Calculated properties

## amorphous InGaZnO4 of low density (5.24 g/cm³), In atom (with a share of the trapped electrons; neighbours O at 2.10, 2.12 and 2.19 Å; nearest metal Zn at 2.53 Å; 1.8 Å from the defect) at an O vacancy (charge 0; the missing O was bonded to 2 In and 1 Zn; nearest metals In at 1.8 Å, Zn at 2.1 Å, In at 2.5 Å, Ga at 3.1 Å and Ga at 3.6 Å)
r2SCAN meta-GGA results
remark: such values missed their lab check, which had only other elements; a learned potential made the glass
¹¹⁵In nuclear quadrupole coupling constant (C_Q): 338 MHz
quadrupole asymmetry parameter η: 0.86